First-principles data

[PBE] YLiOSe (P3m1), using the YLiOTe cell parameters: theoretical energy band gap = 1.09 eV